First-principles data

formula & space group & theory & remark & compression modulus [GPa] \\
\hline
ZrTi2Ru3 & P4/mmm & PET-MAD-S 1.6 (machine-learned potential) & - & 145 \\
InCdSbSe & R3m, no. 160 & PBEsol & - & 45 \\
Si₃Ge₂C & Cmc2₁, no. 36 & PET-MAD-S 1.6 (machine-learned potential) & - & 110 \\
Cu₂Ni₇La₃ & C2/m, no. 12 & PBEsol & doubtful: it relaxed to a cell whose proportions differ from the given one's by over 8% & 127 \\
W₃HfN₂ & P4mm, no. 99 & HSE06 & - & 328 \\
InAlGaP2As & C2 & GFN1-xTB (tight binding) & - & 68 \\
Ti₄C₂SnPb & P2/m, no. 10 & PET-MAD-S 1.6 (machine-learned potential) & - & 116 \\
SnPtMg₂ & P6₃/mmc, no. 194 & PET-OMat-S (machine-learned potential) & - & 86 \\